Simulation summary

Al5 Ni1 (I4/mcm), point defect Si_Al (10-fold site), 1 in 40 by r²SCAN → ΔE_sub 0.5 eV
FePt2Ni (P4/mmm), In substituting for Ni, 1 in 8 by AM05 (remark: doubtful: it includes the strain energy of another functional's geometry) → ΔE_sub 0.0 eV
delafossite LaCuO2 (R-3m), W substituting for Cu, 1 in 8 by HSE (remark: doubtful: it includes the strain energy of another functional's geometry) → ΔE_sub 3.7 eV
TiRhP (P31m), As substituting for P (next to 6 Rh and 3 Ti), 1 in 9 by GGA-PBEsol → ΔE_sub 1.0 eV